First-principles data

cubic LiZn(100)/orthorhombic AlGaN2(010) [wurtzite (10-10)] interface
functional: r2SCAN+rVV10
closest atomic contact across the interface: 1.98 angstrom
interfacial dipole shift: -1.20 eV